Calculated properties

At the HISS level, a vacancy of Zr in monoclinic ZrO2 (P21/c) (net spin 0 μB at charge -2 and 1 μB at charge -3, in a metastable form at charge -2) (remark: one charge is never the lowest (negative U); a lower electronic state was found; one vibration describes it poorly; such values missed their lab check) shows a Huang Rhys factor (charge -2, from the geometry of charge -3) of 57, an effective phonon energy (charge -2, along the -2/-3 configuration coordinate) of 55 meV and an effective phonon energy (charge -3, along the -2/-3 configuration coordinate) of 32 meV.

According to HSE06, Rh on Al's site in α-Al2O3 (R-3c) (net spin 2 μB at charge -2 and 1 μB at charge -3) (remark: one charge is never the lowest (negative U); one vibration describes it poorly; such values missed their lab check) has a Huang Rhys factor (charge -2, from the geometry of charge -3) of 78, an effective phonon energy (charge -2, along the -2/-3 configuration coordinate) of 33 meV, an effective phonon energy (charge -3, along the -2/-3 configuration coordinate) of 43 meV and an emission width at 0 K (hole capture at charge -3) of 0.58 eV.

According to HISS, Mg on Si's site next to Sn on Si's site in alpha-quartz SiO2 (P3221) (net spin 0 μB at charge 0 and 1 μB at charge -1) (remark: it has rearranged away from the named sites; a lower electronic state was found; one vibration describes it poorly; such values missed their lab check) has a Huang Rhys factor (charge 0, from the geometry of charge -1) of 100, an effective phonon energy (charge 0, along the 0/-1 configuration coordinate) of 43 meV, a Huang Rhys factor (charge -1, from the geometry of charge 0) of 210 and an effective phonon energy (charge -1, along the 0/-1 configuration coordinate) of 18 meV.

At the HISS level, interstitial H next to interstitial O in InGaZnO4 (P2/m) (with its cations ordered, net spin 1 μB at charge +2 and 0 μB at charge +1, in a metastable form at charge +1) (remark: the pair isn't bound at some charges; one vibration describes it poorly; such values missed their lab check) shows a Huang Rhys factor (charge +2, from the geometry of charge +1) of 34, an effective phonon energy (charge +2, along the +2/+1 configuration coordinate) of 41 meV, a Huang Rhys factor (charge +1, from the geometry of charge +2) of 39, an effective phonon energy (charge +1, along the +2/+1 configuration coordinate) of 42 meV and an emission width at 0 K (electron capture at charge +2) of 0.47 eV.

According to HISS, the C–H complex (C_O–H_i) in monoclinic hafnium oxide (P21/c, No. 14) (O site, CN = 3 (Hf), d_avg = 2.08 Å, M = 0 μB (q = +3), 1 μB (q = +2), metastable at q = +3) (remark: it has rearranged away from the named sites; one charge is never the lowest (negative U); one vibration describes it poorly; from an extrapolated curve; such values missed their lab check) has a Huang Rhys factor (charge +2, from the geometry of charge +3) of 100.

According to HSE06, a nitrogen–silicon divacancy (v_N–v_Si) in β-silicon nitride (N site, CN = 3 (Si), d_avg = 1.74 Å, M = 0 μB (q = -1), 1 μB (q = -2), metastable at q = -2) (remark: a lower electronic state was found; one charge is never the lowest (negative U); one vibration describes it poorly; such values missed their lab check) has a Huang Rhys factor (charge -1, from the geometry of charge -2) of 26, an effective phonon energy (charge -1, along the -1/-2 configuration coordinate) of 93 meV, a Huang Rhys factor (charge -2, from the geometry of charge -1) of 99 and an effective phonon energy (charge -2, along the -1/-2 configuration coordinate) of 29 meV.

At the HSE06 level, O on P's site next to Zn on Ga's site in zinc-blende GaP (F-43m) (net spin 1 μB at charge -1 and 0 μB at charge -2) (remark: one charge is never the lowest (negative U); the pair isn't bound at some charges; one vibration describes it poorly; such values missed their lab check) shows a Huang Rhys factor (charge -1, from the geometry of charge -2) of 73, an effective phonon energy (charge -1, along the -1/-2 configuration coordinate) of 16 meV, a Huang Rhys factor (charge -2, from the geometry of charge -1) of 22, an effective phonon energy (charge -2, along the -1/-2 configuration coordinate) of 19 meV and an emission width at 0 K (hole capture at charge -2) of 0.21 eV.

At the HSE06 level, a missing Si atom (v_Si) in sinoite (disilicon dinitride oxide) (total spin moment of 0 μB in the -2 charge state and 1 μB in the -3 charge state, with a metastable structure in the -3 charge state) (remark: a lower electronic state was found; one vibration describes it poorly; such values missed their lab check) shows a Huang Rhys factor (charge -2, from the geometry of charge -3) of 32, an effective phonon energy (charge -2, along the -2/-3 configuration coordinate) of 75 meV, a Huang Rhys factor (charge -3, from the geometry of charge -2) of 100 and an effective phonon energy (charge -3, along the -2/-3 configuration coordinate) of 32 meV.

According to HISS, P on C's site next to a vacancy of Si in 4H-SiC (P63mc) (on the hexagonal site of Si and the quasi-cubic site of C, net spin 1 μB at charge 0 and 0 μB at charge -1) (remark: the same atoms are lower as another defect; the spin is unsure; it has rearranged away from the named sites; one charge would lose its carrier to a band; one vibration describes it poorly; such values missed their lab check) has a Huang Rhys factor (charge 0, from the geometry of charge -1) of 50, an effective phonon energy (charge 0, along the 0/-1 configuration coordinate) of 42 meV and an effective phonon energy (charge -1, along the 0/-1 configuration coordinate) of 39 meV.

According to DD-r²SCAN, a Ge-for-N substitution (Ge_N) in gallium nitride (total spin moment of 1 μB in the +4 charge state and 2 μB in the +3 charge state, with a metastable structure in the +4 charge state) (remark: it has rearranged away from the named sites; one charge is never the lowest (negative U); the same atoms are lower as another defect; the spin is unsure; one vibration describes it poorly; such values missed their lab check) has a Huang Rhys factor (charge +4, from the geometry of charge +3) of 34, an effective phonon energy (charge +4, along the +4/+3 configuration coordinate) of 20 meV, a Huang Rhys factor (charge +3, from the geometry of charge +4) of 84, an effective phonon energy (charge +3, along the +4/+3 configuration coordinate) of 22 meV and an emission width at 0 K (electron capture at charge +4) of 0.39 eV.

At the r2SCAN level, an interstitial Be atom (Be_i) in silicon (spin state with total moment 0 μB for defect charge +2 and 1 μB for defect charge +1) (remark: one vibration describes it poorly; such values missed their lab check) shows a Huang Rhys factor (charge +2, from the geometry of charge +1) of 3.8, an effective phonon energy (charge +2, along the +2/+1 configuration coordinate) of 28 meV, a Huang Rhys factor (charge +1, from the geometry of charge +2) of 0.30 and an effective phonon energy (charge +1, along the +2/+1 configuration coordinate) of 19 meV.

According to r2SCAN, a C-for-O substitution (C_O) in beta-gallium oxide (C2/m, No. 12) (O site, CN = 3 (Ga), d_avg = 1.87 Å, M = 0 μB (q = 0), 1 μB (q = -1)) (remark: one vibration describes it poorly; such values missed their lab check) has a Huang Rhys factor (charge 0, from the geometry of charge -1) of 21, an effective phonon energy (charge 0, along the 0/-1 configuration coordinate) of 63 meV and an effective phonon energy (charge -1, along the 0/-1 configuration coordinate) of 35 meV.

At the DD-r²SCAN level, a Si-for-N substitution (Si_N) in aluminum nitride (total spin moment of 0 μB in the +5 charge state and 1 μB in the +4 charge state, with a metastable structure in the +4 charge state) (remark: the same atoms are lower as another defect; it has rearranged away from the named sites; one charge is never the lowest (negative U); an unsure charge correction; one vibration describes it poorly; such values missed their lab check) shows a Huang Rhys factor (charge +5, from the geometry of charge +4) of 47, an effective phonon energy (charge +5, along the +5/+4 configuration coordinate) of 45 meV, a Huang Rhys factor (charge +4, from the geometry of charge +5) of 53 and an effective phonon energy (charge +4, along the +5/+4 configuration coordinate) of 26 meV.